Calculated properties

Ti6SiN4 (space group Cmcm) by DFT-r2SCAN -> permittivity at 633 nm (ε1) -5.2, permittivity at 633 nm (ε2) 21
orthorhombic Ni₃Al₂B₂ (space group Cmmm) by DFT-r2SCAN -> permittivity at 633 nm (ε1) 3.0, permittivity at 633 nm (ε2) 11